Computed values

Si0.5Ge0.5(100)-(2×1), with one H on each dimer atom, surface Ge atom (bonded to 3 Si, and to Mo of the adsorbate; level with the adsorbate-free surface's top heavy atom) beside reacted MoO2Cl2 (split into Cl2HMoO (with H from the slab, on Ge) and O (on Si)), coverage 0.82 per nm²
functional: r2SCAN on r2SCAN+rVV10 geometries
remark: one random arrangement of the alloy; other products may be lower
ground-state q$_{Bader}$(Ge): -0.19 e
atoms-in-molecules (AIM) charge on Ge with the core vacancy present and its charge counted: -0.82 e

α-Ge, substitutional Sn dopant adjacent to a substitutional C dopant, at the measured lattice, charge 0, atom: Ge with 1 C at 2.08 Å and 3 Ge at 2.48 to 2.50 Å, 2.1 Å from the defect
functional: r2SCAN meta-GGA
Ge Bader charge q (ground state): 0.34 e
defect-induced change in the Bader charge on germanium: 0.34 e

(0001)-oriented α-Al$_{2}$O$_{3}$ with its surface hydroxylated to 15.3 bridging OH per nm², Ge atom (bonded to 2 H, and to O of the surface) of intact adsorbed GeH2, adsorbed at a surface density of 0.73 × 10¹⁴ per cm²
functional: r2SCAN on r2SCAN+rVV10 geometries
ground-state q$_{Bader}$(Ge): 0.78 e
atoms-in-molecules (AIM) charge on Ge with the core vacancy present and its charge counted: 1.10 e
Bader electrons gained by the adsorbate upon core-hole creation (overestimates the charge transfer): 0.28

argutite (GeO$_{2}$), O-site vacancy adjacent to As on the Ge site, charge +1, atom: Ge with 5 O at 1.79 to 1.89 Å, 2.1 Å from the defect
functional: r2SCAN meta-GGA
Ge Bader charge q (ground state): 2.47 e
defect-induced change in the Bader charge on germanium: -0.11 e